DFT results

HSE06 hybrid DFT run on m-hafnium oxide, S replacing O neighboring a missing O atom (remark: a level of S_O–v_O may be missing) finished: metastable ε(0/-1) − E_v = 5.35 eV, metastable E_c − ε(0/-1) = 0.33 eV, metastable ε(-1/-2) − E_v = 5.35 eV, metastable E_c − ε(-1/-2) = 0.34 eV